At the HSE06 level, AgGa$_{4}$AlSe$_{8}$ (P$\bar{4}$2m) shows a calculated electronic band gap of 1.49 eV.

According to mBJ, Al$_{4}$PAsSb$_{2}$ (Cm) (+1.5% strain applied along the [001] axis) (remark: doubtful) has a reciprocal of the direction-averaged inverse hole effective mass of 0.289 m_0.

At the r2SCAN50 level, Hf$_{3}$PtS$_{2}$Se$_{6}$ (P2/m) shows a calculated electronic band gap of 3.08 eV.

At the r2SCAN level, NbCo$_{6}$Ag$_{5}$ (Cmmm) (remark: doubtful) shows a V/N of 14.5 Å³/atom.

At the PBEsol+D3 level, Cd$_{4}$Mg$_{3}$S$_{2}$Se$_{5}$ (R3m) (remark: doubtful: it includes the strain energy of another functional's geometry) shows a formation energy from the elements of -0.95 eV per atom.

According to SevenNet-0 (machine-learned potential), CrHfF$_{6}$ (I4/mmm) has a minimum optical phonon frequency ω$_{min}$ at the Γ point (imaginary modes negative) of -51.01 1/cm.

At the r2SCAN+rVV10 level, Sn$_{3}$WSe$_{8}$ (R$\bar{3}$m) shows a formation energy from the elements of -0.36 eV per atom.

According to AK13, Sn5SiN8 (R-3m) (on the lattice of Sn5GeN8) has a reciprocal of the direction-averaged inverse hole effective mass of 0.947 m_0.

At the SevenNet-l3i5 (machine-learned potential) level, Ti6NO (R-3) shows a single-crystal elastic constant C44 of 53.54 GPa, a ν$_{VRH}$ of 0.305, a longitudinal wave speed c$_{L}$ in a polycrystal of 6.045 km/s, a transverse wave speed c$_{T}$ in a polycrystalline solid of 3.200 km/s and a Debye temperature (elastic) of 441.2 K.

According to r2SCAN, TaNb$_{2}$Mo$_{3}$ (P2/m) (biaxial ε$_{∥}$ = -1.5%, (001) plane) has a V/N of 16.6 Å³/atom.

According to rVV10, Fe$_{3}$SnTe$_{2}$ (P6$_{3}$/mmc) has an electronic density of states near the Fermi level (within about 0.4 eV) of 0.760 states/eV per atom, an electron spin polarization in an energy window around E$_{F}$ of -18.89 %, a Voigt–Reuss–Hill shear modulus of 21.41 GPa, an E$_{Hill}$ of 56.17 GPa, a single-crystal elastic constant C11 of 131.1 GPa and a single-crystal elastic constant C12 of 85.03 GPa.

According to PBEsol, an isolated sheet of GeSb$_{2}$Te$_{4}$ (uniaxial Δa/a$_{0}$ = +2% at fixed transverse dimensions, with a the shortest lattice vector) (remark: doubtful: the gap is so narrow that the bands may be inverted) has a reciprocal of the direction-averaged inverse hole effective mass of 0.226 m_0.

At the HSE06 level, Ti$_{2}$VAu (P4/mmm) shows a calculated electronic band gap of 0.00 eV.

At the r2SCAN+rVV10 level, HfVS$_{3}$Te (P3m1) shows a formation energy from the elements of -1.33 eV per atom.

At the PBEsol level, Al2S2Se (I41md) shows a V/N of 23.9 Å³/atom.

According to r2SCAN, moganite (SiO$_{2}$) (C2/c) (shear strain of +3% between the [010] and [001] directions) has an average nearest-neighbor distance of 1.612 angstrom, a shortest bond length from Si to its first coordination sphere of 1.610 angstrom and a first-shell Si bond distance (max.) of 1.622 angstrom.

According to r2SCAN, In$_{3}$BN$_{2}$As$_{2}$ (Pmm2) has a density ρ of 6.162 g/cm^3, an average nearest-neighbor distance of 2.035 angstrom, a length of lattice vector a of 2.892 angstrom, a unit-cell parameter b of 7.905 angstrom, a c of 6.285 angstrom and an avg. NN distance at the B site (2 neighbors) of 1.595 angstrom.

At the HSE06 level, Cs3Na3Bi2 (P3m1) shows a V/N of 46.3 Å³/atom.

At the HSE06 level, SrLa$_{2}$SnO$_{6}$ (R$\bar{3}$) (lattice parameters set to CaLa$_{2}$SnO$_{6}$ values) shows an average nearest-neighbor distance of 2.125 angstrom and an avg. NN distance at the Sr site (6 neighbors) of 2.377 angstrom.

According to r2SCAN+rVV10, Zr2TiPd2Si3 (Cmc21) (on the lattice of Zr2TiCo2Si3) has a calculated electronic band gap of 0.00 eV.

At the LDA level, Mg$_{2}$Sc$_{2}$Cu (I4/mmm) shows a V/N of 19.2 Å³/atom.

At the HSE06 level, ZnZrF$_{6}$ (R$\bar{3}$m) (lattice parameters set to CdZrF$_{6}$ values) shows a calculated smallest valence-to-conduction band gap at the same k-point of 8.131 eV.

According to PET-MAD-S 1.6 (machine-learned potential), SrCu2GeSb2 (P-3m1) (+2% biaxial strain in the (0001) plane) has a V/N of 22.7 Å³/atom.

According to WC, Ti$_{2}$Fe$_{2}$Ir$_{2}$SnAl (P$\bar{4}$m2) (-3% strain applied along the [110] axis) has an electronic density of states near the Fermi level (within about 0.2 eV) of 0.317 states/eV per atom, an electron spin polarization in an energy window around E$_{F}$ of 68.76 % and a largest local magnetic moment (spin contribution) of 0.592 μB.